formula; symmetry; case; theory; remark; result
polar Pca2₁ Hf₀.₅Zr₀.₅O₂ containing Ba on 6.25% of cation sites together with compensating O-site vacancies on 3.12% of O sites; -; stress-free, one quasi-random Hf15Zr15Ba2O62 cell, lowest unconstrained path found for polarization reversal in 32 formula units; DFT (r2SCAN); "not checked against measurements; the path passes a structure below both polar states"; ferroelectric switching energy barrier 27.3 meV per formula unit
fluorinated monoclinic ZrO2(-111), with 18.0 F per nm²; -; reaction Zr* + 4 F* + 3 Si(CH3)3(OCH3)(g) → Zr vacancy + ZrF(OCH3)3(g) + 3 SiF(CH3)3(g) at a top Zr atom (originally bonded to already come out onto the surface, 6.4 Å from its site, and has 6 F), in a rebuilt form of the surface, 1.33 nm² cell; HSE06-D3(BJ)//r²SCAN+rVV10; "r2SCAN+rVV10 missed its lab check on which materials etch; the surface has many rebuilt forms, and lower ones may exist; the surface is metastable, as it has a lower form"; energy of the overall reaction per atom removed 2.14 eV
amorphous In₂O₃; -; In atom (bonded to 5 O at 2.05 to 2.23 Å), defect-free, quenched sample 3; HSE06 on r²SCAN geometries; "such values missed their lab check, which had only other elements; a learned potential made the glass"; quadrupole coupling constant C_Q of ¹¹⁵In 127 MHz
hydroxylated monoclinic ZrO₂(1̄11) with 4.5 bridging OH nm⁻²; -; bis(tert-butylimido)bis(dimethylamido)molybdenum adsorbed, 1.33 nm² cell, gas at 10 Pa; transition-state theory on ωB97M-V//r²SCAN+rVV10; "not checked against measurements; includes a rearrangement of the surface"; log10 θeq of the intact molecule at 250 °C, neglecting reactions 0.0
α-Si3N4; P31c; interstitial Cr; DD-RSH-CAM; "a lower state may be missing; a further charge may be stable; this method missed its lab check"; "highest thermodynamically stable charge state 2 e; lowest stable charge state q -3 e"
bare RuAl (110) substrate; -; I atom (bonded to 2 Ru and Al of the surface) of reacted TiI4 (split into I3Ti (on Al and Ru) and I (on Al and Ru)), coverage 1.00 per nm²; RPBE ΔSCF on r²SCAN+rVV10 geometries; "not checked against measurements; other products may be lower"; core-level I 3d5/2 binding-energy shift (relative to I bonded to Ti in gaseous titanium tetraiodide, after adding the adsorbate-free surface's work function) -1.80 eV
hydroxylated β-Ga₂O₃ substrate, (010) face, OH site density 5.8 nm^-2 (terminal) and 5.8 nm^-2 (bridging); -; "reaction O-ZnEt* + H2O → O-Zn(OH)* + C2H6 (co-reactant's ligand exchange; following O-H* + ZnEt2 → O-ZnEt* + C2H6; the grafted Zn is bonded to one O and two OH of the surface), 1.37 nm² cell"; transition-state theory on r²SCAN+rVV10; "this method missed its lab check on barriers; the barrier may be largely the molecule's release from another site"; "log10 of the reaction rate per free site in s⁻¹ from the gas at 1 Torr and 300 °C 4.6; log10 of the reaction rate per free site in s⁻¹ from the gas at 1 Torr and 400 °C 4.1; common logarithm of the rate constant in s⁻¹ for the adsorbed reactant to cross the barrier at 100 °C 6.6; common logarithm of the rate constant in s⁻¹ for the adsorbed reactant to cross the barrier at 200 °C 7.9; common logarithm of the rate constant in s⁻¹ for the adsorbed reactant to cross the barrier at 300 °C 8.7; common logarithm of the rate constant in s⁻¹ for the adsorbed reactant to cross the barrier at 400 °C 9.3"
interstitial H near the interface of Si4O5N2 on Si(001); -; 2.4 Å into the Si from interface 1, bonded to 2 Si at charge +1, bonded to 1 Si at charge -1; HISS; "one site in one model; its depth differs with its charge; the same calculation in HSE06 missed its lab check"; defect effective U parameter centered on charge state 0 -0.26 eV
Si (Fd-3m) with C on 3.12% of the Si sites (1.5×10²¹ cm⁻³); -; periodic array of neutral dopants, at the undoped r2SCAN lattice, no spin-orbit coupling; DFT (r2SCAN); not checked against measurements; M_rms·V_cell for dopant scattering of electrons (q = 1.15 Å⁻¹, states 0.13 eV from Ec) 21 eV Å³
CH₃N(CH₃)CH₂C(CH₃)(O)O(a) → CH₃N(CH₂)CH₂C(CH₃)(O)O(a) + H(a) on the Cu(111) facet; -; -; RPBE//rev-vdW-DF2; not checked against measurements; surface reaction energy ΔE, each adsorbate in its own cell 0.68 eV
gaseous Zn(NMe2)2; -; name: bis(dimethylamido)zinc; B2GP-PLYP-D3(BJ)//ωB97X-D3(BJ); not checked against measurements; "VIE 7.64 eV; IP_ad 7.36 eV"
gaseous tetrakis(dimethylamido)hafnium (Hf(NMe2)4); -; "C atom (bonded to 3 H and N; one of 8 alike), isolated molecule"; r²SCAN on r²SCAN+rVV10 geometries; -; "Bader effective charge of carbon in the ground state 0.36 e; Bader charge of C with the core hole (hole charge included) -0.73 e; initial-state ΔBE(C 1s) range across like atoms (max − min) 0.13 eV"
diamond cubic Si; Fd-3m; Be on Si's site, net spin 0 μB at charge 0 and 1 μB at charge -1; HISS; "the spin is unsure; a lower electronic state was found; from an extrapolated curve; such barriers missed their lab check, and real ones can be far lower"; classical thermal barrier for hole capture from the 1D configuration-coordinate model, starting charge state -1 0.00 eV
a-HfO₂ with a surface OH coverage of 6.7 per nm²; -; "reaction [C4H9S]* + HfCl4 → Cl* + [C4H9S]HfCl3 at a full inhibitor layer of butanethiol (bound by BuSH + OH* → C4H9S* + H2O; 3.3 per nm²), 1.19 nm² cell"; ωB97M-V//r²SCAN+rVV10; "not checked against measurements; from a constrained structure, not a true saddle; one patch of a glass that a learned potential made; the products lie above the transition state"; ETS − E(separated reactants) -0.57 eV
SiCl₄ adsorbate on the silicon-terminated (112) face of tetragonal-phase MoSi₂; -; -; r²SCAN+rVV10//rev-vdW-DF2; the same calculation in rev-vdW-DF2 missed its lab check; "binding energy to the surface (negative if bound) -0.42 eV; ΔE_form with HCl, SiH₄ and H₂ gases as the energy reference -3.75 eV"
the gas-phase ligand exchange RuCp2 + Al(CH3)3 → Ru(CH3)Cp + Al(CH3)2Cp; -; -; PW6B95-D3(BJ) on a saddle from the learned potential OrbMol-v2; "not checked against measurements; DFT didn't confirm this saddle"; TS electronic energy relative to the isolated reactants (singlet surface, step 1 of 2) 127.1 kJ mol⁻¹
amorphous InGaZnO4; -; "O atom (bonded to 3 Ga; 2.43 Å from the defect) at interstitial H (charge -1; as a hydroxyl; nearest metals In at 2.5 Å, Ga at 2.6 Å, Ga at 2.7 Å, In at 2.8 Å and Ga at 2.9 Å)"; DFT (r2SCAN); "such values missed their lab check; a learned potential made the glass; metals trap two of the electrons, and in HSE06 such forms are almost never as stable as charge +1"; "¹⁷O quadrupolar coupling constant C_Q 4.89 MHz; ηQ 0.25"
α-Al2O3; R-3c; Cl on O's site next to Ge on Al's site, charge 0, atom: Al with 5 O at 1.79 to 2.01 Å and 1 Cl at 2.13 Å, 2.1 Å from the defect; HSE06 ΔSCF on r²SCAN geometries; such values missed their lab check, which had only other elements; binding-energy shift of the Al 2p photoemission peak from its position in the defect-free material 0.01 eV
gaseous MoO(NH2)(OH)Cl2; -; -; ωB97X-D3(BJ); -; electric dipole moment 2.38 D
defective WZ Al₀.₇₅Sc₀.₂₅N ([V_cation] = 4.17% of cation sites, [V_N] = 4.17% of N sites, mutually compensating); -; stress-free, one quasi-random Al34Sc12N46 cell; hybrid DFT (HSE06); -; open-circuit longitudinal sound velocity along the c axis 8.51 km/s
surface dissociation step CHNH* + * → CNH* + H* on Al/Rh-terminated RhAl(110); -; -; RPBE//rev-vdW-DF2; -; barrier height from the adsorbed reactant to the transition state 1.14 eV
gaseous Mo(N2)⁺; -; sextet, cation of: (dinitrogen)molybdenum; ωB97X-D3(BJ); -; zero-point vibrational energy 0.192 eV
BaTiO₃ (barium titanium oxide); #99; tetragonal perovskite structure, in tension along [100], other stresses relaxed; DFT (PBEsol); in r2SCAN the structure is unstable, or nearly so, even before it's strained; "tensile stress (true) at 1% extension 2.27 GPa; tensile stress (true) at 2.5% extension 5.41 GPa; tensile stress (true) at 5% extension 9.85 GPa; tensile stress (true) at 7.5% extension 13.4 GPa; tensile stress (true) at 10% extension 16.2 GPa; tensile stress (true) at 12.5% extension 18.2 GPa"
the reaction MoOCl4* → MoCl4* + O* on Mo/N-terminated β-Mo2N(001); -; -; RPBE//rev-vdW-DF2; it probably has a faster way to split; "barrier height from the adsorbed reactant to the transition state 1.56 eV; apparent activation energy relative to the gas-phase reactant -2.78 eV"
aqueous Si-N scission with F⁻ as the etching species (Si(CH₃)(OH)₂-NHSiH₃ cluster for SiCN); -; 3 further explicit waters, etchant at 1 mol/L, associative path; LC-ωPBE-D3(BJ)/SMD//B3LYP-D4; "this method missed its lab check; in ωB97M-V/SMD it lies below a neighboring minimum, so is no barrier from that side"; TS3 free energy vs. free reactants (H transfer with Si-N bond rupture, 25 °C) 74.9 kJ mol⁻¹
the gas-phase reaction AlMe2(O2CH) → AlMe2 + O2CH; -; -; PBE0-D3(BJ); -; "Al-O bond distance to the departing ligand in the reactant complex 1.936 Å; total Mayer-Wiberg bond order to the leaving ligand 0.77; Bader charge of the leaving ligand in the reactant -0.89 e; unrelaxed electronic dissociation energy 589 kJ mol⁻¹"
bare Si(001)-2×1 surface; -; "reaction P (second layer) + Si (top layer) → P (top layer) + Si (second layer) (direct exchange between the top two layers; the two bonded atoms swap places directly, with no adatom or vacancy to help), 2.36 nm² cell"; rev-vdW-DF2//r²SCAN+rVV10; "not checked against measurements; a bare dimer is flat rather than buckled in some state; its electronic state is in doubt"; forward activation energy 1.32 eV
an isolated pair of neutral Ni and Zn atoms; -; lowest electronic state found, head-on collision, by centre-of-mass energy; scalar-relativistic Hartree-Fock; not checked against measurements; classical turning point at 3000 eV 0.3833 Å
Ir(111), with a quarter layer of O in fcc hollows (2×2); -; "O atom (bonded to C; one of 6 alike) of intact adsorbed dicobalt hexacarbonyl tert-butylacetylene, coverage 0.98 per nm²"; r²SCAN ΔSCF on r²SCAN+rVV10 geometries; "not checked against measurements; at best metastable, as a reacted form is lower"; initial-state part of the O 1s shift (relative to O bonded to C in gaseous CCTBA, after adding the adsorbate-free surface's work function) 1.17 eV
Ge(100)-(2×1)-H phase with all dimers doubly occupied as H–Ge–Ge–H; -; band of the Ge-Cl stretch of Cl bonded to Ge (one mode per cell) at the reacting site after the step Ge-H* + HfCl4 → Ge-Cl* + HfHCl3, 1.3 nm² cell; rev-vdW-DF2; the product may have lower forms; mean length of the bonds involved in the stretch 2.215 Å
reaction [AuCl₂(H₂O)₂]⁺(aq) ⇌ [AuCl₂(OH)(H₂O)](aq) + H⁺(aq); -; -; DLPNO-CCSD(T)/CBS//B3LYP-D4 plus ωB97M-V/SMD solvation with no outer waters and a literature proton hydration energy; "the same calculation in ωB97M-V/SMD missed its lab check; the method's mean absolute error on like measurements is 4.4 log units"; pK_a at 25 °C -6.5
CH₃OH(ads) → CH₂OH(ads) + H(ads) on Rh(111) at a CO precoverage of 6.0 nm⁻²; -; 1.01 nm² cell; optB88-vdW//rev-vdW-DF2; not checked against measurements; surface reaction energy ΔE, each adsorbate in its own cell 0.13 eV